compound & symmetry & case & theory & remark & conduction-band effective mass [m₀] \\
\hline
C$_3$H$_5$ClN$_2$O & P2$_1$/c & - & OFR2 & - & 2.34 \\
C$_{22}$Br$_{14}$ & C2/m & - & r2SCAN+rVV10 & - & 1.09 \\
K$_2$MoOCl$_5$ & I4mm & - & HSE & doubtful & 1.89 \\
C$_6$Cl$_2$N$_4$S$_2$ & P2$_1$/c & under 4 GPa & r2SCAN+D3(BJ)-ATM & - & 1.32 \\
ordered ZrS$_{0.2}$Se$_{1.8}$ & P3m1 & - & rVV10 & doubtful: the gap is so narrow that the bands may be inverted & 0.49 \\
beta-Zn2V2O7 & C2/m & -4.5% biaxial strain in the (001) plane, other dimensions held & HSE & - & 1.29 \\
RbMgCrCl$_6$ & P312 & - & HSE & doubtful: two programs disagree under PBEsol & 6.34 \\
BaAl$_2$ZrO$_6$ & P4/mmm & - & TASK & - & 0.73 \\
CsTlIn$_2$Cl$_4$ & P2/m & - & r²SCAN & doubtful & 0.46 \\
CsNaOsO$_4$ & I$\bar{4}$ & +2% strain along [001], no Poisson relaxation & GGA-PBEsol & - & 3.86 \\
BaCrO$_4$ & I4$_1$/a & under 10 GPa & mTASK & - & 3.46 \\
C4H5IN2O & P-1 & at 8 GPa & rVV10 & - & 2.09 \\
Sr$_2$BiSbO$_6$ & R$\bar{3}$ & under 4 GPa & rSCAN & - & 0.48 \\
YLuLa2O6 & P-3m1 & - & SG4 & - & 0.48 \\
LuTaO$_4$ & I4$_1$/amd & - & N12 & - & 0.59 \\
C2H4Bi4 & Cc & - & rVV10 & - & 0.52 \\
CsNbS$_2$ & P$\bar{6}$m2 & - & r²SCAN & doubtful & 0.74 \\
ordered Cs$_{1.5}$Rb$_{0.5}$O & P$\bar{4}$m2 & - & GGA-PBEsol & - & 0.35 \\
C$_8$H$_{20}$Cl$_4$Se$_2$Sn & P2$_1$/c & under 2 GPa & r2SCAN+D3(BJ)-ATM & - & 1.95 \\
ScBiO3 & P-3m1 & - & r²SCAN & - & 0.56 \\
ZrPtS$_4$ & P2/m & -0.5% [001] uniaxial strain & TASK & - & 0.49 \\
S & Cmcm & - & HSE06+D3 & - & 0.37 \\
TlGeS3 & P-31m & - & r2SCAN+D3(BJ) & - & 0.16 \\
K2NiF4-type Ca$_2$GeO$_4$ & - & - & HSE & - & 0.41 \\
CI$_5$NS$_2$ & P$\bar{1}$ & - & rev-vdW-DF2 & - & 1.34 \\
SnGe$_2$O$_6$ & P$\bar{3}$1m & - & GGA-PBEsol & - & 0.19 \\
Na$_3$Ba$_3$As$_2$Bi & P$\bar{6}$2m & under 4.5 GPa & SCAN & - & 0.27 \\
Mg$_3$Bi$_2$S$_2$Cl$_8$ & C2/m & - & r2SCAN+D4 & - & 0.99 \\
AlSnTe$_3$ & P$\bar{3}$1m & - & PBEsol+D3 & - & 0.08 \\
C$_4$H$_5$N$_3$O$_2$ & P1 & +3% [100] uniaxial strain & r2SCAN+rVV10 & doubtful & 2.40 \\
CaSc$_2$O$_4$ & Pnma & +4.5% [010] uniaxial strain & GGA-PBEsol & - & 0.99 \\
Na$_2$HfF$_6$ & Immm & - & LDA+U & - & 3.85 \\